DFT results

Compound & Symmetry & Case & Functional & Remark & Result \\
\hline
monoclinic HfO2 & P21/c & Ca on Hf's site & r2SCAN meta-GGA & - & metastable transition level above valence band (-1/-2) 0.27 eV \\
zinc-blende GaSb & F-43m & Zn on Ga's site next to a vacancy of Ga & HSE06 hybrid DFT & the host may rearrange around Zn_Ga–v_Ga(0) & metastable transition level above valence band (0/-1) 0.25 eV; metastable transition level below conduction band (0/-1) 0.51 eV \\
β-Ga2O3 & C2/m & C on O's site next to a vacancy of O & HSE06 hybrid DFT & - & metastable transition level above valence band (+3/+2) 1.14 eV; metastable transition level below conduction band (+3/+2) 3.04 eV; metastable transition level above valence band (+2/+1) 2.97 eV; metastable transition level below conduction band (+2/+1) 1.22 eV; metastable transition level above valence band (+1/0) 2.61 eV; metastable transition level below conduction band (+1/0) 1.57 eV \\
4H-carborundum & P6$_3$mc & Ga$_{\mathrm{Si}}$–F$_{\mathrm{C}}$ & r2SCAN meta-GGA & - & metastable transition level above valence band (+2/+1) 1.20 eV; metastable transition level above valence band (+1/0) 1.18 eV \\
monoclinic zirconium oxide & P2$_1$/c & H$_{\mathrm{i}}$–Ca$_{\mathrm{Zr}}$ & r2SCAN meta-GGA & - & metastable transition level above valence band (-2/-3) 2.17 eV \\
ZB gallium(III) arsenide & - & V$_{\mathrm{Ga}}$–V$_{\mathrm{As}}$ & HSE06 hybrid DFT & - & metastable transition level above valence band (0/-1) 0.99 eV; metastable transition level below conduction band (0/-1) 0.36 eV; metastable transition level above valence band (-1/-2) 0.51 eV; metastable transition level below conduction band (-1/-2) 0.83 eV \\
rutile titania & P4$_2$/mnm & V$_{\mathrm{O}}$–Mg$_{\mathrm{Ti}}$ & HSE06 hybrid DFT & sensitive to the host's soft mode & metastable transition level above valence band (+1/0) 0.26 eV; metastable transition level below conduction band (+1/0) 3.12 eV \\
β-trisilicon tetranitride & - & O$_{\mathrm{N}}$–O$_{\mathrm{N}}$ & r2SCAN meta-GGA & - & metastable transition level above valence band (+2/+1) 3.11 eV; metastable transition level above valence band (+1/0) 1.81 eV; metastable transition level above valence band (0/-1) 3.84 eV \\
cubic diamond (carbon) & - & Si$_{\mathrm{C}}$–As$_{\mathrm{C}}$ & HSE06 hybrid DFT & - & metastable transition level above valence band (+1/0) 4.86 eV; metastable transition level below conduction band (+1/0) 0.44 eV; metastable transition level above valence band (0/-1) 4.22 eV; metastable transition level below conduction band (0/-1) 1.09 eV \\
zinc-blende indium(III) phosphide & F$\bar{4}$3m & Cd$_{\mathrm{In}}$–Cd$_{\mathrm{In}}$ & HSE06 hybrid DFT & the host may rearrange around Cd_In–Cd_In(0) & metastable transition level above valence band (0/-1) 0.01 eV; metastable transition level below conduction band (0/-1) 1.34 eV \\
hafnium zirconate (HfZrO$_4$) & Pc & V$_{\mathrm{Zr}}$–Ta$_{\mathrm{Hf}}$, chemically ordered alloy & r2SCAN meta-GGA & some electrons of Ta_Hf–v_Zr(-7) may be the host's own; Ta_Hf–v_Zr(-7) may not be converged; Ta_Hf–v_Zr can rearrange into a lower defect & metastable transition level above valence band (-6/-7) 4.52 eV \\
hexagonal lanthanum(III) oxide & - & Sr$_{\mathrm{La}}$–F$_{\mathrm{O}}$ & r2SCAN meta-GGA & - & metastable transition level above valence band (-1/-2) 3.75 eV \\
hexagonal boron nitride & - & C$_{\mathrm{N}}$–B$_{\mathrm{N}}$ & r2SCAN meta-GGA & B_N–C_N(+3) may not be converged & metastable transition level above valence band (+3/+2) 0.01 eV \\
magnesia (MgO) & Fm$\bar{3}$m & H$_{\mathrm{i}}$–F$_{\mathrm{O}}$ & HSE06 hybrid DFT & - & metastable transition level above valence band (+2/+1) 4.85 eV; metastable transition level below conduction band (+2/+1) 1.69 eV; metastable transition level above valence band (+1/0) 2.55 eV; metastable transition level below conduction band (+1/0) 3.99 eV \\
indium gallium zinc oxide (InGaZnO$_4$) & P2/m & V$_{\mathrm{Ga}}$–Hf$_{\mathrm{In}}$, chemically ordered alloy & HSE06 hybrid DFT & Hf_In–v_Ga can rearrange into a lower defect & metastable transition level above valence band (0/-1) 1.09 eV; metastable transition level below conduction band (0/-1) 1.89 eV \\
wurtzite GaN & P63mc & In on Ga's site next to interstitial F & r2SCAN meta-GGA & In_Ga–F_i(+1) is lower with its parts further apart; In_Ga–F_i can rearrange into a lower defect; the host may rearrange around In_Ga–F_i(+1) & metastable transition level above valence band (+1/0) -0.20 eV \\